- Ta3Nb3Ir2 (space group R32): DFT (r2SCAN) volume 17.0 Å³/atom
- WPd4 (space group I4/m): DFT (r2SCAN) volume 14.8 Å³/atom
- La11Ni4Al9 (space group Cmmm): DFT (r2SCAN) volume 24.8 Å³/atom
- Y3CuTe2 (space group C2/m): r2SCAN+rVV10 volume 27.2 Å³/atom
- Hf3V8Mo (space group R3m): DFT (r2SCAN) volume 15.7 Å³/atom
- HfV14W (space group Cmmm): DFT (r2SCAN) volume 14.2 Å³/atom
- Sc4Bi2SbSe (space group P2/m): r2SCAN+rVV10 volume 24.7 Å³/atom
- Hf2Zr4C3Sb3 (space group C2/c): DFT (r2SCAN) volume 17.8 Å³/atom
- EuAg2SnS4 (space group I222): DFT (r2SCAN) volume 23.6 Å³/atom
- BaAg2ThI8 (space group P-1): r2SCAN+rVV10 volume 42.4 Å³/atom
- Cs2Ga3(As3O10)(AsO4)2 (space group C2/c): DFT (r2SCAN) volume 15.4 Å³/atom
- Bi(TeO3)F (space group Pca2_1): DFT (r2SCAN) volume 15.2 Å³/atom